Calculated properties

Within PBEsol, AlCuIr2 in Fm-3m, cubic is found to have an elastic constant C44 of 158.9 GPa, a Poisson's ratio (Hill average) of 0.312, a longitudinal speed of sound in a polycrystal of 5.154 km/s, a transverse speed of sound in a polycrystal of 2.693 km/s and an elastic Debye temperature of 380.9 K.